Computed values

Compound  Space group  Functional  Remark  ΔE_mix vs. Pm Ag2BrCl3 and Pm Cu2BrCl3 [meV per atom]
Ag3CuBr2Cl6  Cm  optB88-vdW  doubtful: it includes the strain energy of another functional's geometry  -1.032
AgCu3Br2Cl6  Cm  r²SCAN+D3(BJ)  doubtful  -3.117